Computed values

Task: estimate the r²SCAN result for Al₂O₅Pb (Cmcm, #63).
Answer: net magnetic moment 0.0 μB per atom